* hydrogen-terminated germanium (111) with one Ge-H bond per top-layer atom, etch step (*Ge)SiHCl2 + H2O(g) → *GeH + SiHCl2(OH)(g) (H2O breaking the last Si-Ge back bond), 1.25 nm² supercell: HSE06-D3(BJ)//r2SCAN+rVV10 (remark: its k-points omit Γ, so the gap may be too wide) calculated E_gap (thin slab, incl. surface states, before reaction) 1.82 eV, vacuum-aligned HOMO level of the starting slab -5.11 eV, E_LUMO (slab, before reaction, vs. vacuum) -3.29 eV, calculated electronic band gap of the thin slab in the transition structure, with surface states included 1.80 eV, calculated HOMO–LUMO gap of the thin slab after the step (including surface states, any gaseous product removed) 1.82 eV, highest occupied orbital energy ε_HOMO of the slab relative to E_vac (post-step, any volatile product removed) -4.87 eV
* (0001)-oriented beta-Si3N4 with surface concentrations of 6.0 NH2/nm2 and 6.0 NH/nm2, reaction N-SiF3* + NH3 → N-SiF2(NH2)* + HF (co-reactant's ligand exchange; following N-H* + SiF4 → N-SiF3* + HF; the grafted Si is bonded to one NH of the surface), 1.50 nm² surface cell: r2SCAN+rVV10 calculated energy gap of the unreacted thin slab including surface states 4.00 eV, calculated post-reaction bandgap of the thin slab with surface states included and any volatile product desorbed 3.95 eV
* (2×1) Si0.5Ge0.5(100) with one chlorine atom chemisorbed on each atom of the surface dimers, etch step (*Si)GeCl3 + *Si-Cl → *Si-*Si + GeCl4(g), where the two that stay were already bonded before the step (GeCl4 leaving, with a neighbour's Cl; once the site has reacted with 2 HCl), Ge center with bond distances of 2.15, 2.16 and 2.16 Å to Cl and 2.45 Å to Si before reaction, 2.45 Å bond cleaved, 1.22 nm² simulation cell: r2SCAN+rVV10 (remark: includes the strain of a crowded layer; its k-points omit Γ, so the gap may be too wide; may include the relief of strain in an etched pit; one random arrangement of the alloy) calculated HOMO–LUMO gap of the thin slab after the step (including surface states, any gaseous product removed) 1.05 eV
* a-SiO2 slab with a surface OH concentration of 4.1 per nm², reaction O-H* + O-B(OiPr)2* → (O)2B(OiPr)* + iPrOH (later ligand exchange; following O-H* + B(OiPr)3 → O-B(OiPr)2* + iPrOH; the grafted B is bonded to one O of the surface), 1.45 nm² surface cell: r2SCAN+rVV10 (remark: one patch of a glass that a learned potential made) calculated energy gap of the unreacted thin slab including surface states 6.04 eV, calculated thin-slab band gap with surface states for the activated complex 5.16 eV, calculated post-reaction bandgap of the thin slab with surface states included and any volatile product desorbed 6.21 eV
* bare AlN(10-10) slab, etch step *AlCl + HCl(g) → *AlCl-Cl + H (on 1 N), where Cl is shared with Al (HCl splitting its H-Cl bond; once the site has reacted with 1 HCl), 0.93 nm² supercell: r2SCAN+rVV10 calculated E_gap (thin slab, incl. surface states, before reaction) 3.01 eV
* Si(110), with one H on each top Si atom, etch step (*Si)(*SiH)2SiF + HF(g) + H2O(g) → (*Si)(*SiH)SiF2 + *SiH2 + H2O(g) (HF breaking the Si-Si chain bond, with H2O as the proton's relay), 1.25 nm² cell: HSE06-D3(BJ)//r2SCAN+rVV10 (remark: its k-points omit Γ, so the gap may be too wide) calculated E_gap (thin slab, incl. surface states, before reaction) 2.51 eV, vacuum-aligned HOMO level of the starting slab -5.69 eV, E_LUMO (slab, before reaction, vs. vacuum) -3.18 eV, calculated electronic band gap of the thin slab in the transition structure, with surface states included 2.24 eV, calculated HOMO–LUMO gap of the thin slab after the step (including surface states, any gaseous product removed) 2.49 eV, highest occupied orbital energy ε_HOMO of the slab relative to E_vac (post-step, any volatile product removed) -5.75 eV
* monoclinic HfO2(001) hydroxylated to 7.6 bridging OH/nm², reaction O-H* + TiCl4 → O-TiCl3* + HCl (first ligand exchange), 1.06 nm² surface cell: HSE06-D3(BJ)//r2SCAN+rVV10 calculated energy gap of the unreacted thin slab including surface states 5.93 eV, vacuum-referenced highest occupied level of the unreacted slab -7.85 eV, pre-reaction slab LUMO (vs. vacuum) -1.92 eV, calculated post-reaction bandgap of the thin slab with surface states included and any volatile product desorbed 4.72 eV, position of the slab's highest filled level on the vacuum scale following the reaction and release of any volatile product -8.67 eV, E_LUMO of the reacted slab vs. vacuum (any gas-phase product removed) -3.95 eV
* wurtzite-structure ZnO(10-10) fluorinated with 11.9 F/nm², etch step *ZnF + HF(g) → *ZnF-F + H (on 1 O), where F is shared with Zn and Zn (HF splitting its H-F bond), Zn site with starting neighbours O 1.88 Å, O 1.93 Å, O 1.99 Å, F 2.05 Å, cell area 1.34 nm²: HSE06-D3(BJ)//r2SCAN+rVV10 (remark: the surface is metastable, as it has a lower form) calculated E_gap (thin slab, incl. surface states, before reaction) 3.03 eV, vacuum-aligned HOMO level of the starting slab -8.91 eV, E_LUMO (slab, before reaction, vs. vacuum) -5.89 eV, calculated band gap of the thin slab with adsorbed products, including surface states 2.97 eV
* GaN(10-10) facet whose top Ga atoms each carry one OH and whose top N atoms each carry one H, etch step *Ga + *NH + HF(g) + NH3(g) → *Ga-F + *NH-H + NH3(g) (HF splitting its H-F bond over Ga and NH, with NH3 as the proton's relay), 0.99 nm² supercell: r2SCAN+rVV10 calculated E_gap (thin slab, incl. surface states, before reaction) 2.88 eV
* bare (010) surface of β-Ga2O3, etch step *OH + *OH → *O + H2O(g) (H2O forming from OH and a neighbouring OH; once the site has reacted with 2 HCl), 1.37 nm² supercell: HSE06-D3(BJ)//r2SCAN+rVV10 (remark: the saddle covers only a later part of the step; the surface is metastable, as it has a lower form) calculated electronic band gap of the thin slab in the transition structure, with surface states included 3.11 eV